Within DFT-r2SCAN, a-HfO2/a-In3GaZn2O8 interface with a nearby oxygen vacancy (5.5 Å from interface 2 in a-In3GaZn2O8, coordinated by 1 Ga, 1 In and 1 Zn) (remark: one site in one model; shallow levels aren't counted; a nearby site is lower; a lower state of another sort isn't counted; a lower structure may be missing) is found to have a most stable charge state over the full EF range of the a-In3GaZn2O8 bandgap of 2 e.
Within DFT-HSE06, a-Al2O3/a-In3GaZn2O8 interface with a nearby oxygen vacancy (0.1 Å from interface 1 in a-In3GaZn2O8, coordinated by 1 Al, 1 Ga and 1 In) (remark: one site in one model; shallow levels aren't counted; a lower structure may be missing) is found to have a most stable charge state over the full EF range of the a-In3GaZn2O8 bandgap of 2 e.